Simulation summary

compound	space group	case	theory	result
SnSi3	P3m1	(11-20) surface, 6.0 Å film, hydrogen-capped	r²SCAN	distance between the slab's top and bottom atomic planes, not counting H 4.219 Å; smallest separation between two non-hydrogen atoms 2.356 Å
rhombohedral germanium(II) telluride(11-20) slab	-	film thickness 4.2 Å	PET-OMAD-S (machine-learned potential)	E_surf 0.28 J/m^2